Calculated properties

We ran PBE+D3(BJ) on a (11-20)-oriented ordered Cd0.5Hg0.5S surface (P3m1) (8.4-Å-thick slab) and found that its CBM depth below vacuum is 4.4 eV.
When a (11-20)-oriented Ge5Si2C surface (P3m1) (7.5-Å-thick slab) is calculated with DFT-r2SCAN, the CBM depth below vacuum is 4.5 eV.